| compound | symmetry | method | result |
|---|---|---|---|
| Zr2TiN3 | Immm, #71 | MACE-MPA-0 (machine-learned potential) | modulus of rigidity (Hill average) 126.2 GPa; E_Hill 323.5 GPa; polycrystalline Poisson's ratio ν (Hill average) 0.281; aggregate compressional wave velocity VP 7.942 km/s; transverse sound velocity vt of the polycrystalline aggregate 4.381 km/s; θD^el 644.7 K |
| BeCdSn2Sb4 | I-42m, #121 | GGA-PBEsol | modulus of rigidity (Hill average) 23.56 GPa; E_Hill 60.64 GPa; second-order elastic constant C11 71.00 GPa; second-order elastic constant C12 35.96 GPa; second-order elastic constant C13 36.87 GPa; second-order elastic constant C33 65.92 GPa |
| ordered Sn0.5Ge0.25Si0.25 | Fmm2, #42 | PET-MAD-S 1.6 (machine-learned potential) | modulus of rigidity (Hill average) 23.20 GPa; E_Hill 60.37 GPa; polycrystalline Poisson's ratio ν (Hill average) 0.301; empirically estimated Vickers hardness 3.503 GPa; aggregate compressional wave velocity VP 4.138 km/s; transverse sound velocity vt of the polycrystalline aggregate 2.207 km/s |
| Pr2Cu2GeSn | P-6m2 | SevenNet-l3i5 (machine-learned potential) | modulus of rigidity (Hill average) 28.33 GPa; E_Hill 74.59 GPa; second-order elastic constant C11 128.9 GPa; second-order elastic constant C12 62.94 GPa; second-order elastic constant C13 52.21 GPa; second-order elastic constant C33 65.35 GPa |
| Zr2MoAu | Fm-3m | MACE-MPA-0 (machine-learned potential) | modulus of rigidity (Hill average) 52.68 GPa; E_Hill 143.0 GPa; second-order elastic constant C11 210.8 GPa; second-order elastic constant C12 145.7 GPa; second-order elastic constant C44 72.81 GPa; polycrystalline Poisson's ratio ν (Hill average) 0.358 |
| CoAuBi3 | P21/m | PET-OMat-S (machine-learned potential) | modulus of rigidity (Hill average) 13.46 GPa; E_Hill 36.76 GPa; polycrystalline Poisson's ratio ν (Hill average) 0.366; aggregate compressional wave velocity VP 2.346 km/s; transverse sound velocity vt of the polycrystalline aggregate 1.079 km/s; θD^el 123.2 K |
| Sr2CuRuFe2Si4 | C222 | MACE-MPA-0 (machine-learned potential) | modulus of rigidity (Hill average) 52.04 GPa; E_Hill 126.5 GPa; polycrystalline Poisson's ratio ν (Hill average) 0.215; aggregate compressional wave velocity VP 5.204 km/s; transverse sound velocity vt of the polycrystalline aggregate 3.135 km/s; θD^el 396.2 K |
| CrNi5 | P-62m, #189 | MACE-MPA-0 (machine-learned potential) | modulus of rigidity (Hill average) 92.77 GPa; E_Hill 241.4 GPa; second-order elastic constant C11 354.0 GPa; second-order elastic constant C12 156.9 GPa; second-order elastic constant C13 109.6 GPa; second-order elastic constant C33 363.8 GPa |
| Cd2Ga2O5 | R3m, #160 | GGA-PBEsol | modulus of rigidity (Hill average) 23.87 GPa; E_Hill 67.90 GPa; second-order elastic constant C11 167.0 GPa; second-order elastic constant C12 137.8 GPa; second-order elastic constant C13 109.4 GPa; second-order elastic constant C33 275.6 GPa |
| WAlO4 | C2/m, #12 | PET-OMAD-S (machine-learned potential) | modulus of rigidity (Hill average) 142.4 GPa; E_Hill 357.8 GPa; polycrystalline Poisson's ratio ν (Hill average) 0.256; aggregate compressional wave velocity VP 7.532 km/s; transverse sound velocity vt of the polycrystalline aggregate 4.312 km/s; θD^el 663.6 K |
| Cd2AlBiO6 | R3, #146 | SevenNet-l3i5 (machine-learned potential) | modulus of rigidity (Hill average) 62.17 GPa; E_Hill 161.8 GPa; second-order elastic constant C11 257.0 GPa; second-order elastic constant C12 124.4 GPa; second-order elastic constant C13 85.39 GPa; second-order elastic constant C33 163.4 GPa |
| WTi3N4 | Pmm2 | MACE-MPA-0 (machine-learned potential) | modulus of rigidity (Hill average) 139.4 GPa; E_Hill 366.1 GPa; polycrystalline Poisson's ratio ν (Hill average) 0.313; aggregate compressional wave velocity VP 7.916 km/s; transverse sound velocity vt of the polycrystalline aggregate 4.129 km/s; θD^el 644.1 K |